ordered Ba0.5Sr0.5TiO3 (#107), N-for-O substitution (NO) (site 2 of 2), 8.33% N-doped | GGA-PBEsol | net spin magnetic moment per cell 1 μB | largest local spin magnetic moment μ_spin 0.542 μB
wurtzite GaN (P63mc), (10-10) surface, 5.6 Å film | GLLB-SC | calculated lowest direct bandgap 3.517 eV [observed: bulk GaN (hexagonal, P63mc): band gap 3.5 eV (0 K)]
SrPbF4 (strontium lead fluoride) (#166) | SevenNet-0 (machine-learned potential) | volume per atom 17 Å³/atom
Ge6SiC (#156), B-for-Ge substitution (BGe) (site 3 of 6), substitution level 1/24 | GGA-PBEsol | substitution energy E_sub 0.2 eV
ordered Hf0.5Zr0.5Se2 (#12), 2D sheet, number of layers: 3 | PBE+D3(BJ) | average nearest-neighbour interatomic distance 2.673 Å | thickness d from the bottommost to the topmost atom 15.32 Å | average interlayer spacing 6.068 Å
CuRh2S4 (I41/amd), Sb substituting for Cu, 1 in 4 | GGA-PBE (remark: doubtful) | average DOS within approximately ±0.4 eV of the Fermi level 0.321 states/eV per atom
ordered Hf0.25Zr0.75C (#123), neutral vacancy on the C sublattice (VC) (next to 6 Zr), 32-atom simulation cell | GGA-PBEsol | average DOS within approximately ±0.4 eV of the Fermi level 0.214 states/eV per atom
Ga2NP (#31), (1 0 0) face, film 3.5 angstroms in thickness | MACE-MPA-0 (machine-learned potential) | surface formation energy 0.4 J/m²
K2TiF6 (potassium titanium fluoride) (#164) | r²SCAN | unit-cell parameter a 5.700 Å | lattice parameter c 4.603 Å | density 3.077 g/cm3 | average nearest-neighbour interatomic distance 2.076 Å | average distance d_avg from K to the 12 nearest atoms 2.877 Å [observed: a = 5.72, c = 4.66 Å (J1_13 type), density 3.012 g/cm³ (trigonal)]
Li5TaO5 (lithium tantalum oxide) (#12), neutral vacancy on the Li sublattice (VLi) (site 1 of 3), 33-atom simulation cell | WC | net spin magnetic moment per cell 1 μB | largest local spin magnetic moment μ_spin 0.129 μB
α-Sn (#227), (1 1 1) face, 3.8 Å thick hydrogen-passivated film | GGA-PBEsol | electron affinity (EA) 4.3 eV
SiC (#45) | PET-OMat-S (machine-learned potential) | mixing enthalpy (reference states: Si and C, both in space group Ia-3) -13.33 meV atom⁻¹
Pb2TiTaO6 (lead titanium tantalum oxide) (#123), neutral Ti self-interstitial (Ti_i), supercell size: 30 atoms, reference: pure elements | revPBE (remark: doubtful: it includes the strain energy of another functional's geometry) | ΔEf 3.5 eV
ordered Zr0.5Ti0.5C (#166) | DFT-LDA | calculated E_gap 0.0 eV
GeSi2C2Sn (Cm), neutral Ge vacancy, 36-atom cell | r²SCAN | average DOS within approximately ±0.4 eV of the Fermi level 0.098 states/eV per atom
VF2 (P42/mnm) | GGA-PBE | calculated largest gap near EF 0.780 eV | calculated occupied-unoccupied gap 0.780 eV
alpha-TiBr3, Mn-for-Ti substitution (MnTi), 25% Mn-doped | rev-vdW-DF2 | net spin magnetic moment per cell 7 μB | largest local spin magnetic moment μ_spin 4.270 μB
orthorhombic NiGe (Pnma) | optB88-vdW (remark: doubtful: it includes the strain energy of another functional's geometry) | enthalpy of formation -0.2 eV/atom
ordered InP0.75As0.25 (#8), (0 1 0) face, film 6.3 angstroms in thickness | HSE06@PBE | calculated E_gap 1.8 eV
ordered Hf0.5Zr0.5O2 (#4), (0 0 1) face, film 5.2 angstroms in thickness | GGA-PBEsol | average nearest-neighbour interatomic distance 1.976 Å | film thickness (nucleus to nucleus) 4.284 Å | minimum nearest-neighbour distance 1.929 Å
ScNbSe6, sheet | GGA-PBEsol | average DOS within approximately ±0.4 eV of the Fermi level 0.284 states/eV per atom
CoB (cobalt boride) (#63), (0 1 0) face, film 14.3 angstroms in thickness | GGA-PBEsol | surface formation energy 2.9 J/m²
Cu4Al (R-3m), (10-11) surface, 4.5 Å film | GGA-PBEsol | E_vac − EF 4.4 eV
rhombohedral Al4C3 (#166), (11-20) face, film 6.7 angstroms in thickness | GGA-PBE | ionization potential (IP) 4.6 eV
tetragonal Sr2NiMoO6, N-for-O substitution (NO) (4-fold site), 16.7% N-doped | r²SCAN | unit-cell parameter a 5.459 Å | lattice parameter c 7.961 Å | average of the 2 shortest interatomic distances from the doping site 1.837 Å | change in cell volume per atom -2.405 %
ordered CdS0.6Se0.4 (#160), (11-20) face, film 6.3 angstroms in thickness | GGA-PBEsol | electron affinity (EA) 4.2 eV
ordered Zr0.5Ti0.5O2 (#18), (0 1 0) face, film 5.1 angstroms in thickness | GGA-PBE | ionization potential (IP) 6.7 eV
rock-salt TiN (Fm-3m), (001) surface, 10.6 Å film | RPBE (remark: doubtful: it includes the strain energy of another functional's geometry) | surface formation energy 1.0 J/m²
TiVCo2Si2 (P21/m), (010) surface, 7.3 Å film | GGA-PBE | E_vac − EF 4.5 eV
Si-I | HSE06@PBE | calculated E_gap 1.1 eV [observed: band gap 1.1 eV (bulk)]
InGa2As3 (indium gallium arsenide) (#119), (1 0 0) face, film 4.2 angstroms in thickness | r²SCAN | calculated lowest direct bandgap 1.478 eV
BeCd4Se2Te3 (#8), (0 1 0) face, film 4.3 angstroms in thickness | r²SCAN | electron affinity (EA) 3.3 eV